First-principles data

Task: estimate the r2SCAN + defect scattering theory result for Hf on Ru's site in Ru [P63/mmc].
Answer: Tr(Δρ0)/(3c) (c → 0) 4.48 μΩ cm per at.%, a-axis residual resistivity per atomic percent in the dilute limit 4.82 μΩ cm per at.% and c-axis residual resistivity per atomic percent in the dilute limit 3.79 μΩ cm per at.%

Q: What does DFT (r2SCAN) give for the F_O defect in HfO₂ [#29] (O site, CN = 3 (Hf), d_avg = 2.10 Å, M = 1 μB (q = 0), 0 μB (q = -1), metastable at q = 0) (remark: one charge is never the lowest (negative U))?
A: The ΔQ in the one-dimensional configuration coordinate diagram (0/-1) is 5.50 amu^½ Å and the maximum ionic displacement between the 0 and -1 charge states is 0.47 Å.

Q: What does DFT (r2SCAN) give for NiAl [Pm-3m] (in tension along [111], other stresses relaxed)?
A: The lowest phonon frequency at 10% tensile strain (small-supercell wavevectors, translational modes excluded, negative if imaginary) is 1.48 THz and the lowest phonon frequency at 12.5% tensile strain (small-supercell wavevectors, translational modes excluded, negative if imaginary) is 0.34 THz.

Q: What does ωB97X-D3(BJ) give for gaseous SBr2⁺ (doublet, cation of: sulfur dibromide)?
A: The zero-point vibrational energy is 0.071 eV.

Q: What does harmonic transition-state theory on RPBE//rev-vdW-DF2 give for the reaction CHNH* → CH* + NH* on Ni/Si-terminated NiSi(010) (axes b < a < c)?
A: The base-10 logarithm of the forward reaction rate constant in s⁻¹ at 200 °C is -0.7, the base-10 logarithm of the forward reaction rate constant in s⁻¹ at 300 °C is 1.7, the base-10 logarithm of the forward reaction rate constant in s⁻¹ at 400 °C is 3.4 and the log10 kb (s⁻¹ per site, unit coverages) at 300 °C is -3.9.

Task: estimate the optB88-vdW//rev-vdW-DF2 result for CH₃C(CH₂)NCHC_ads → CH₂C(CH₂)NCHC_ads + H_ads on silicon-terminated NiSi₂(111) (remark: not checked against measurements).
Answer: reaction energy relative to isolated adsorbed species, without coadsorbate interactions -0.26 eV

Q: What does DFT (r2SCAN) give for an interstitial O2 molecule in amorphous In-Zn oxide (In:Zn = 1:1) (mean over sites beside voids) (remark: a learned potential made the glass; not checked against measurements, and a related check on crystals missed)?
A: The charge-state transition level (0/2−) under the CBM is 0.23 eV and the charge-state transition level (−/2−) under the CBM is 0.08 eV.

Q: What does transition-state theory on CCSD(T)//ωB97M-V give for the gas-phase reaction Zr(NHMe)4 → ZrH(NHMe)3 + HN=CH2 (remark: not checked against measurements; the saddle lies below the separated products)?
A: The log10 of the high-pressure-limit unimolecular rate constant k∞ in s⁻¹ at 200 °C is -6.4, the log10 of the high-pressure-limit unimolecular rate constant k∞ in s⁻¹ at 300 °C is -3.1 and the log10 of the high-pressure-limit unimolecular rate constant k∞ in s⁻¹ at 400 °C is -0.7.